First-principles data

hexagonal B3MnRe6 (P63mc), double counting: fixed, kelvin: 600 by PBEsol+DMFT at 600 K with a fixed double counting => DMFT magnetic-ion character of the band-edge states (lesser of the two edge values, 0 if there is no gap or a broad band defines it) 0.00 %
tetragonal Cr2O6Os (P42/mnm) by DFT (r2SCAN) => total magnetic moment per atom 0.00 μB/atom
rhombohedral InMoO3 (R32) by r²SCAN+U => shear elastic modulus 67 GPa, elastic modulus 180 GPa
triclinic O24Ru4Sr8TeW (P-1) by DFT (r2SCAN) => calculated VBM–CBM gap 1.28 eV
MnSc2In2Al3O12 (P-6m2) by r²SCAN, by a search for non-collinear orders => net magnetic moment (non-collinear calculation) 0.00 μB per formula unit
trigonal CPd (P3) by r²SCAN+rVV10 => atomic volume 12.1 Å³/atom
orthorhombic P4Sb2Zn3 (Pna21) by r²SCAN+rVV10 => enthalpy of formation -0.14 eV per atom
CdFe4V2O12 (P63/mmc) by r²SCAN+U => D_calc 4.50 g/cm³, decomposition energy ΔEd (compound minus competing phases) 86 meV per atom
tetragonal Ba2FeN (I4/mcm), double counting: fixed, bands: r2scan, kelvin: 600 by r²SCAN+DMFT at 600 K with a fixed double counting, paramagnetic => DMFT-calculated electronic gap of the paramagnet 0.0 eV, DMFT long-time local moment along one axis in the paramagnetic state, maximum over sites 2.11 μB, largest unscreened (instantaneous) local moment along one axis within DMFT 2.44 μB
hexagonal AuBa3Ra2Sb3 (P63/mcm) by DFT (r2SCAN) => enthalpy of formation -1.18 eV per atom
rhombohedral IO6Si3 (R-3m) by hybrid DFT (HSE06) => calculated minimum direct band gap 2.93 eV, calculated band-gap energy (incl. SOC) 2.59 eV
trigonal PdSi6 (P-3m1) by DFT (r2SCAN) => total magnetic moment per atom 0.00 μB/atom